Simulation summary

With optB88-vdW//rev-vdW-DF2, we obtain for the CH3CHCH2 adsorbate on the Si termination of hexagonal MoSi2(10-11) (remark: the same calculation in rev-vdW-DF2 missed its lab check on binding energies) a G_ads (harmonic), 10 Pa, 200 °C of -0.01 eV, a G_ads (harmonic), 10 Pa, 300 °C of 0.27 eV and a G_ads (harmonic), 10 Pa, 400 °C of 0.54 eV. Calculations on NHNH adsorbed on Mo(321) with optB88-vdW//rev-vdW-DF2 (remark: the same calculation in rev-vdW-DF2 missed its lab check on binding energies) yield a G_ads (harmonic), 10 Pa, 200 °C of -2.25 eV, a G_ads (harmonic), 10 Pa, 300 °C of -1.99 eV and a G_ads (harmonic), 10 Pa, 400 °C of -1.73 eV. Calculations on AlCl2I/Al3Ta(110) (Al-terminated) with optB88-vdW//rev-vdW-DF2 (remark: the same calculation in rev-vdW-DF2 missed its lab check on binding energies) yield a G_ads (harmonic), 10 Pa, 200 °C of -1.07 eV, a G_ads (harmonic), 10 Pa, 300 °C of -0.80 eV and a G_ads (harmonic), 10 Pa, 400 °C of -0.53 eV. With rev-vdW-DF2, we obtain for SiH2(CH3)2 on Co(0001) (remark: this method missed its lab check on binding energies; some starts fell apart, so it may be short-lived) a G_ads (harmonic), 10 Pa, 200 °C of 0.77 eV, a G_ads (harmonic), 10 Pa, 300 °C of 0.99 eV and a G_ads (harmonic), 10 Pa, 400 °C of 1.20 eV. Calculations on cyclo[CH2CH2CH2CHCH] adsorbed on Sc/Si-terminated ScSi(010) (axes c < a < b) with rev-vdW-DF2 (remark: this method missed its lab check on binding energies; the program warned about an electronic state) yield a G_ads (harmonic), 10 Pa, 200 °C of 0.38 eV, a G_ads (harmonic), 10 Pa, 300 °C of 0.64 eV and a G_ads (harmonic), 10 Pa, 400 °C of 0.91 eV. With rev-vdW-DF2, we obtain for AlHF2 on Ru(0001) (remark: this method missed its lab check on binding energies) a G_ads (harmonic), 10 Pa, 200 °C of -1.15 eV, a G_ads (harmonic), 10 Pa, 300 °C of -0.90 eV and a G_ads (harmonic), 10 Pa, 400 °C of -0.66 eV. With r²SCAN+rVV10//rev-vdW-DF2, we obtain for CH3 on the Ru/Si-terminated CsCl-type RuSi(110) surface (remark: the same calculation in rev-vdW-DF2 missed its lab check on binding energies) a G_ads (harmonic), 10 Pa, 200 °C of -0.50 eV, a G_ads (harmonic), 10 Pa, 300 °C of -0.27 eV and a G_ads (harmonic), 10 Pa, 400 °C of -0.05 eV. Calculations on SiCl4 adsorbed on Si-terminated C54-TiSi2(111) with optB88-vdW//rev-vdW-DF2 (remark: the same calculation in rev-vdW-DF2 missed its lab check on binding energies) yield a G_ads (harmonic), 10 Pa, 200 °C of 0.68 eV, a G_ads (harmonic), 10 Pa, 300 °C of 0.91 eV and a G_ads (harmonic), 10 Pa, 400 °C of 1.14 eV. Calculations on HI/CoSi2(111) (Si-terminated) with optB88-vdW//rev-vdW-DF2 (remark: the same calculation in rev-vdW-DF2 missed its lab check on binding energies; some starts fell apart, so it may be short-lived) yield a G_ads (harmonic), 10 Pa, 200 °C of 0.71 eV, a G_ads (harmonic), 10 Pa, 300 °C of 0.92 eV and a G_ads (harmonic), 10 Pa, 400 °C of 1.12 eV. Calculations on SiClI3 adsorbed on Si-terminated ZrSi2(021) (axes c < a < b) with r²SCAN+rVV10//rev-vdW-DF2 (remark: the same calculation in rev-vdW-DF2 missed its lab check on binding energies; some starts fell apart, so it may be short-lived) yield a G_ads (harmonic), 10 Pa, 200 °C of 0.60 eV, a G_ads (harmonic), 10 Pa, 300 °C of 0.85 eV and a G_ads (harmonic), 10 Pa, 400 °C of 1.10 eV. With optB88-vdW//rev-vdW-DF2, we obtain for CH3 adsorbed on W(110) (remark: the same calculation in rev-vdW-DF2 missed its lab check on binding energies) a G_ads (harmonic), 10 Pa, 200 °C of -1.34 eV, a G_ads (harmonic), 10 Pa, 300 °C of -1.09 eV and a G_ads (harmonic), 10 Pa, 400 °C of -0.84 eV. Calculations on AlH2Cp adsorbed on Al/Co-terminated CoAl(110) with RPBE//rev-vdW-DF2 (remark: the same calculation in rev-vdW-DF2 missed its lab check on binding energies) yield a G_ads (harmonic), 10 Pa, 200 °C of -0.83 eV, a G_ads (harmonic), 10 Pa, 300 °C of -0.52 eV and a G_ads (harmonic), 10 Pa, 400 °C of -0.22 eV.